Calculated properties

Sc2Co3Sn2 (space group R3m) by PET-OMat-S (machine-learned potential) => lowest optical phonon at the zone centre (negative if imaginary) 106.0 cm⁻¹
Zn2Pb4I11Br (space group #6) by rVV10 => lowest optical phonon at the zone centre (negative if imaginary) 11.02 cm⁻¹
RuNiCoGa (space group #216) by MACE-MPA-0 (machine-learned potential) => lowest optical phonon at the zone centre (negative if imaginary) 140.6 cm⁻¹
Sc2Hf2CoIrCu2 (space group #115) by PET-OMat-S (machine-learned potential) => lowest optical phonon at the zone centre (negative if imaginary) 48.95 cm⁻¹
Co3CuAl3 (space group #160) by SevenNet-0 (machine-learned potential) => lowest optical phonon at the zone centre (negative if imaginary) 57.92 cm⁻¹
aluminum orthoniobate (space group #63) by DFT (PBEsol) => lowest optical phonon at the zone centre (negative if imaginary) 139.7 cm⁻¹
Ca4HfZr3S12 (space group #6) by MACE-MPA-0 (machine-learned potential) => lowest optical phonon at the zone centre (negative if imaginary) 44.40 cm⁻¹
WZrSiGe3 (space group #5) by PET-OMat-S (machine-learned potential) => lowest optical phonon at the zone centre (negative if imaginary) 93.25 cm⁻¹
Mo2Co3Si4 (space group #44) by MACE-MPA-0 (machine-learned potential) => lowest optical phonon at the zone centre (negative if imaginary) 126.8 cm⁻¹
CuAgF2 (space group #51) by DFT (PBEsol) => lowest optical phonon at the zone centre (negative if imaginary) -198.3 cm⁻¹
uranyl dichloride (space group #166) by rVV10 => lowest optical phonon at the zone centre (negative if imaginary) 125.8 cm⁻¹
Ti3Cu2Al4 (space group C2/m) by PET-OMAD-S (machine-learned potential) => lowest optical phonon at the zone centre (negative if imaginary) 99.48 cm⁻¹
IrSb2 (space group #225) by PET-MAD-S 1.6 (machine-learned potential) => lowest optical phonon at the zone centre (negative if imaginary) 143.2 cm⁻¹
kotulskite (palladium monotelluride) (space group #194), under +2.25% shear between [1-100] and [0001] by DFT (r2SCAN) => lowest optical phonon at the zone centre (negative if imaginary) 73.00 cm⁻¹
Ga5ScN6 (space group #25) by GFN1-xTB (tight binding) => lowest optical phonon at the zone centre (negative if imaginary) 63.64 cm⁻¹
NaAlAsH (space group #186) by DFT (r2SCAN) => lowest optical phonon at the zone centre (negative if imaginary) 60.40 cm⁻¹
InAl4NAs4 (space group Imm2) by SevenNet-0 (machine-learned potential) => lowest optical phonon at the zone centre (negative if imaginary) 61.01 cm⁻¹
Cd4Zn4Se7Te (space group Pmm2) by Stillinger-Weber (force field) => lowest optical phonon at the zone centre (negative if imaginary) 60.04 cm⁻¹
Ti4Pt5Pd (space group #123) by PET-MAD-S 1.6 (machine-learned potential) => lowest optical phonon at the zone centre (negative if imaginary) 39.63 cm⁻¹
C6H10N2O4 (space group #72), under an applied pressure of 1.5 GPa by r2SCAN+D3(BJ) => lowest optical phonon at the zone centre (negative if imaginary) 76.94 cm⁻¹
MgSc2Rh (space group P4/mmm) by vdW-DF3-opt2 => lowest optical phonon at the zone centre (negative if imaginary) 127.7 cm⁻¹
NaLi2AcP2 (space group #164) by PET-OMat-S (machine-learned potential) => lowest optical phonon at the zone centre (negative if imaginary) 96.74 cm⁻¹
Cs3SO4Cl (space group #215) by DFT (PBEsol) => lowest optical phonon at the zone centre (negative if imaginary) -26.37 cm⁻¹, mean electronic relative permittivity 2.411, long-wavelength refractive index (mean over directions) 1.553, birefringence (extraordinary less ordinary index) 0.000
LuScO3 (space group R3m) by SevenNet-l3i5+D3(BJ) (machine-learned potential) => lowest optical phonon at the zone centre (negative if imaginary) 114.4 cm⁻¹
MgGa2S2Se2 (space group P1) by LC-ωPBE => lowest optical phonon at the zone centre (negative if imaginary) 96.70 cm⁻¹
Ga4AlInN6 (space group #65), ε_[001] = -1.6%, uniaxial by DFT (r2SCAN) => lowest optical phonon at the zone centre (negative if imaginary) 60.38 cm⁻¹
SrAl2ZrO6 (space group #123) by SevenNet-0 (machine-learned potential) => lowest optical phonon at the zone centre (negative if imaginary) -232.8 cm⁻¹
MnAlB (space group #12) by DFT (PBEsol) => lowest optical phonon at the zone centre (negative if imaginary) 263.4 cm⁻¹
RhCu3Al6 (space group #156) by DFT (PBEsol) => lowest optical phonon at the zone centre (negative if imaginary) 86.49 cm⁻¹
SrAgAs (space group #187) by hybrid DFT (HSE06) => lowest optical phonon at the zone centre (negative if imaginary) 76.21 cm⁻¹
Hf5Ti3Cr6 (space group Pm) by PET-OMat-S (machine-learned potential) => lowest optical phonon at the zone centre (negative if imaginary) 41.66 cm⁻¹
Mn8Ge (space group I4/mmm) by DFT (PBEsol) => lowest optical phonon at the zone centre (negative if imaginary) 97.29 cm⁻¹